Q: What does PBEsol give for migration of the silver interstitial in rutile GeO2 (P42/mnm) (path: the lowest for long-range travel along one line, charge +2) (remark: the supercell may bias an open shell's anisotropy; not checked against measurements)?
A: The strain derivative of the migration barrier for biaxial strain in the (001) plane (tensile positive) is 2 meV/% and the strain derivative of the migration barrier for uniaxial stress along [100] (tensile strain positive) is 1 meV/%.

Task: estimate the PBEsol result for migration of the nickel interstitial in Si2N2O (Cmc21) (path: the lowest for long-range travel along one line, charge +1) (remark: a rival form or path lies close; the supercell may bias an open shell's anisotropy; not checked against measurements).
Answer: strain derivative of the migration barrier for biaxial strain in the (001) plane (tensile positive) -62 meV/% and strain derivative of the migration barrier for uniaxial stress along [100] (tensile strain positive) 11 meV/%

Task: estimate the r2SCAN result for migration of the silver interstitial in alpha-CaF2 (path: the lowest for long-range travel, charge 0) (remark: the supercell may bias an open shell's anisotropy; not checked against measurements).
Answer: strain derivative of the migration barrier for biaxial strain in the (001) plane (tensile positive), minimum over orientations -6 meV/%, rate of change of the diffusion barrier with equibiaxial tensile strain in the (001) plane, highest value over orientations 5 meV/%, smallest signed change in migration barrier per unit tensile strain over all orientations, uniaxial stress along [110] -30 meV/% and largest (most positive) strain coefficient of the migration energy among orientations, under uniaxial tension along [110] 34 meV/%

Q: What does r2SCAN give for migration of the chromium interstitial in α-BeO (path: the lowest for long-range travel within one plane, charge +3) (remark: a rival form or path lies close; the supercell may bias an open shell's anisotropy; not checked against measurements)?
A: The strain derivative of the migration barrier for biaxial strain in the (001) plane (tensile positive) is 26 meV/%, the smallest signed change in migration barrier per unit tensile strain over all orientations, uniaxial stress along [100] is -28 meV/% and the largest (most positive) strain coefficient of the migration energy among orientations, under uniaxial tension along [100] is 32 meV/%.